First-principles data

r²SCAN ΔSCF on r²SCAN+rVV10 geometries gives an S atom (bonded to O of the surface) of adsorbed atomic S on am-HfO2 with a surface OH concentration of 6.7 per nm² (adsorbate coverage of 0.84 per nm²) (remark: its lab check passed, but had no case like this; one small patch, and a learned potential made the glass; a bond of the surface opens) a core-level S 2p3/2 binding energy (from the vacuum level of the adsorbate-free surface, calibrated to one measured line) of 167.25 eV.